{"formula": "Mg6 Se8 Sn1 Zn1", "sg": "C2/m", "case": "(001) in-plane biaxial strain of -2%", "xc": "PBE", "remark": "doubtful: the gap is so narrow that the bands may be inverted", "electron effective mass [m0]": 0.28}